Formula & Symmetry & Case & Method & Remark & Result \\
\hline
MoRh$_2$Zn(110) surface & P4/mmm & slab thickness = 5.9 Å & DFT (PBEsol) & - & E$_{vac}$ − E$_F$ 4.76 eV \\
Hf3Ti2In & Cmmm & (010) surface, 19.8 Å film & DFT (r2SCAN) & - & DOS near E$_F$ (about ±0.2 eV) 1.402 states/eV per atom \\
Sr$_2$FePtSn$_6$ & Amm2 & - & DFT (r2SCAN) & - & DOS near E$_F$ (about ±0.4 eV) 0.490 states/eV per atom \\
La$_3$Cu & P4/mmm & - & SevenNet-l3i5 (machine-learned potential) & doubtful: it relaxed to a cell whose proportions differ from the given one's by over 8% & elastic tensor component C$_{44}$ 6.90 GPa; ν$_H$ 0.388; polycrystalline longitudinal sound velocity 2.690 km s⁻¹; polycrystalline transverse sound velocity 1.152 km s⁻¹; Debye temperature from elastic constants 123.2 K \\
La$_2$PdGe$_2$ & C2/m & Ge$_{Pd}^{×}$, 30-atom host supercell, chemical potentials taken from the elemental phases & rev-vdW-DF2 & doubtful: it includes the strain energy of another functional's geometry & defect formation enthalpy ΔH$_f$ 0.70 eV \\
SnSi6C4Ge3 & Cm & neutral C vacancy (site 2 of 4), 42-atom cell & hybrid DFT (HSE06) & - & DOS near E$_F$ (about ±0.4 eV) 0.133 states/eV per atom \\
La$_2$Cu$_3$Ga$_4$Al & P$\bar{4}$m2 & V$_{Cu}^{×}$ (4-fold site), supercell of 30 atoms & r2SCAN+SOC & - & DOS near E$_F$ (about ±0.4 eV) 0.446 states/eV per atom \\
CoPt$_3$(100) surface & I4/mmm & slab thickness = 7.6 Å & DFT (r2SCAN) & - & γ$_{surf}$ 2.04 J m-2 \\